Simulation summary

MACE-MPA-0 (machine-learned potential) run on ThSnS3 [P21/m, #11] finished: B_0 = 43 GPa